gaseous Fe(CO)3(thf)⁺, quartet, cation of: tricarbonyl(tetrahydrofuran)iron by r2SCAN-D4//ωB97X-D3(BJ) (remark: a ground state's spin is unsure) => doublet-state electronic energy with respect to the quartet state -0.18 eV